{"compound": "zirconium nickel phosphide (ZrNi₄P₂)", "space_group": "P4₂/mnm, no. 136", "method": "r2SCAN meta-GGA", "density [g/cm³]": 7.64, "energy above competing phases [meV/atom]": -20, "cohesive energy [eV/atom]": 5.29, "states at Fermi level [per eV per atom]": 0.82}
{"compound": "FeSbO₄", "space_group": "P2₁/c, no. 14", "method": "r2SCAN+rVV10", "density [g/cm³]": 6.08, "energy above competing phases [meV/atom]": -74, "cohesive energy [eV/atom]": 4.85, "measured": "FeSbO4 (rutile, P42/mnm): density = 6 g/cm³ (powder)"}
{"compound": "Na₂SnSeS₂", "space_group": "Cc, no. 9", "method": "r2SCAN meta-GGA", "energy of formation [eV per atom]": -0.9}
{"compound": "NbSiBr₇", "space_group": "P3, no. 143", "method": "r2SCAN+D4", "remark": "the magnetic order is undecided", "largest atomic moment [μB]": 0.61, "magnetisation [T]": 0.04, "lead of parallel spins over the best other order [meV per magnetic atom]": 0.0}
{"compound": "copper phosphide (CuP₂)", "space_group": "P2₁/c, no. 14", "method": "HSE06 hybrid DFT", "computed least direct gap [eV]": 1.56}
{"compound": "PCl₃", "space_group": "P6₃, no. 173", "method": "r2SCAN+D4", "volume [Å³ per atom]": 30}
{"compound": "KAg(NO3)2", "space_group": "R-3", "method": "r2SCAN+rVV10", "net moment [μB per atom]": 0.0}
{"compound": "PH₂I₂", "space_group": "C2, no. 5", "method": "r2SCAN+D4", "net moment [μB per atom]": 0.0}
{"compound": "Mg₃Rh intermetallic", "space_group": "C2/m, no. 12", "method": "r2SCAN meta-GGA", "energy of formation [eV per atom]": -0.3}
{"compound": "Ba2TiNbS6", "space_group": "P-6m2", "method": "r2SCAN+rVV10", "volume [Å³ per atom]": 23}
{"compound": "sodium calcium aluminum fluoride (NaCaAlF₆)", "space_group": "P321, no. 150", "method": "r2SCAN0", "net moment [μB per atom]": 0.0}
{"compound": "strontium cobalt oxide (Sr₂Co₂O₅)", "space_group": "Cmmm, no. 65", "method": "r2SCAN+U", "energy of formation [eV per atom]": -2.1}
{"compound": "corundum-type Co₂O₃", "method": "r2SCAN+rVV10", "energy of formation [eV per atom]": -1.4}
{"compound": "FeCrO₃(PO₄)", "space_group": "P2₁, no. 4", "method": "r2SCAN+U", "net moment [μB per atom]": 0.0}
{"compound": "europium gallium hydride (EuGa₂H₈)", "space_group": "P1̄, no. 2", "method": "HSE06 hybrid DFT", "band gap by HSE06 [eV]": 2.74}
{"compound": "BaLaZnOsO₆", "space_group": "R3, no. 146", "method": "r2SCAN meta-GGA", "net moment [μB per atom]": 0.0}